{"formula": "LiSiNO", "sg": "Pmmn", "xc": "SCAN+rVV10", "effective mass of electrons [m_0]": 0.54}
{"formula": "CdAl2Se3Te", "sg": "P1", "xc": "BEEF-vdW", "effective mass of electrons [m_0]": 0.18}
{"formula": "SrIn2Se4", "sg": "I422", "xc": "r2SCAN meta-GGA", "effective mass of electrons [m_0]": 0.23}
{"formula": "SnPbSi2S6", "sg": "P312", "xc": "r2SCAN+rVV10", "remark": "doubtful", "effective mass of electrons [m_0]": 0.62}
{"formula": "Sc2InAlN4", "sg": "Pm", "xc": "mTASK", "effective mass of electrons [m_0]": 0.28}
{"formula": "Sc2In3AlN6", "sg": "Cmmm", "xc": "DFT-LDA", "remark": "doubtful", "effective mass of electrons [m_0]": 0.16}
{"formula": "AgBO2", "sg": "C2/m", "xc": "MVS", "effective mass of electrons [m_0]": 0.72}
{"formula": "Li2MgBrCl3", "sg": "Amm2", "xc": "HSE06 hybrid DFT", "effective mass of electrons [m_0]": 0.37}
{"formula": "Rb2SnF2Cl4", "sg": "C2/m", "xc": "r2SCAN+SOC", "effective mass of electrons [m_0]": 0.73}
{"formula": "ScInS2", "sg": "P6_3/mmc", "xc": "DFT (PBEsol)", "remark": "doubtful: the gap is so narrow that the bands may be inverted", "effective mass of electrons [m_0]": 0.38}
{"formula": "Rb4Li2BiSb", "sg": "Amm2", "xc": "HSEsol", "effective mass of electrons [m_0]": 0.15}
{"formula": "CuInSiTe3Se", "sg": "P1", "xc": "HSE06 hybrid DFT", "remark": "doubtful", "effective mass of electrons [m_0]": 0.29}
{"formula": "Al4GaP4As", "sg": "Imm2", "xc": "DFT (PBEsol)", "remark": "doubtful", "effective mass of electrons [m_0]": 0.33}
{"formula": "K2NiCl4", "sg": "P4/mmm", "xc": "MS-B86bl", "remark": "doubtful", "effective mass of electrons [m_0]": 1.95}
{"formula": "Cs4AuCl3", "sg": "Pm-3m", "xc": "r2SCAN+SOC", "effective mass of electrons [m_0]": 0.64}
{"formula": "In4Al4PAs7", "sg": "R3m", "xc": "AM05", "effective mass of electrons [m_0]": 0.05}
{"formula": "Na2ZnSnCl6", "sg": "R3", "xc": "HSE06 hybrid DFT", "effective mass of electrons [m_0]": 0.70}
{"formula": "Ca2LaNbO6", "sg": "C2/m", "xc": "AM05", "effective mass of electrons [m_0]": 0.87}
{"formula": "LiBeP", "sg": "P4/nmm", "case": "ε_[001] = +1.5%, uniaxial", "xc": "DFT-LDA", "effective mass of electrons [m_0]": 0.29}
{"formula": "ZnSnO3", "sg": "C2/m", "xc": "DFT-LDA", "effective mass of electrons [m_0]": 0.17}
{"formula": "Pb2Sb2O7", "sg": "C2/m", "xc": "HSE06 hybrid DFT", "remark": "doubtful", "effective mass of electrons [m_0]": 0.53}
{"formula": "Sc3In2N5", "sg": "Immm", "xc": "r2SCAN meta-GGA", "remark": "doubtful", "effective mass of electrons [m_0]": 0.51}
{"formula": "Ag2ScGaSe4", "sg": "I-4", "xc": "r2SCAN meta-GGA", "remark": "doubtful", "effective mass of electrons [m_0]": 0.86}
{"formula": "AgH4MoNO4", "sg": "I-4", "xc": "rVV10", "effective mass of electrons [m_0]": 0.82}